According to r2SCAN+rVV10, SnPbTe2 (P4/mmm, no. 123) has a mixing energy relative to PbTe and SnTe in the Fm-3m structure of 7.322 meV per atom.

At the r2SCAN+rVV10 level, SnPb3Te4 (Pm-3m, no. 221) (remark: doubtful: it includes the strain energy of another functional's geometry) shows a mixing energy relative to PbTe and SnTe in the Fm-3m structure of 5.503 meV per atom.